{"formula": "Y3Cu4Si4", "sg": "#71", "xc": "GGA-PBEsol", "bulk elastic modulus [GPa]": 119}
{"formula": "CaPtSb", "sg": "#62", "xc": "r2SCAN+rVV10", "bulk elastic modulus [GPa]": 95}
{"formula": "Sr2Cu2HfS5", "sg": "C2/m", "xc": "r²SCAN", "bulk elastic modulus [GPa]": 63}
{"formula": "Ge(SeO3)2", "sg": "#14", "xc": "r2SCAN+D4", "bulk elastic modulus [GPa]": 44}
{"formula": "Mg2In6Sn", "sg": "#12", "xc": "r2SCAN+rVV10", "bulk elastic modulus [GPa]": 47}
{"formula": "Cu2HgSnSe4", "sg": "#82", "xc": "r2SCAN+rVV10", "bulk elastic modulus [GPa]": 63}
{"formula": "LiSc2Os", "sg": "#225", "xc": "r2SCAN+rVV10", "bulk elastic modulus [GPa]": 105}
{"formula": "Mg2Cd2Te3Se", "sg": "C2", "xc": "r²SCAN", "bulk elastic modulus [GPa]": 41}
{"formula": "PbVO3", "sg": "#99", "xc": "r2SCAN+U", "bulk elastic modulus [GPa]": 65}
{"formula": "Suzuki-type Li6MgBr8", "xc": "r2SCAN+rVV10", "bulk elastic modulus [GPa]": 27}
{"formula": "Sc2AsSe", "sg": "#166", "xc": "r²SCAN", "bulk elastic modulus [GPa]": 88}
{"formula": "AlB2-type CaGa2", "sg": "#191", "xc": "r²SCAN", "bulk elastic modulus [GPa]": 50}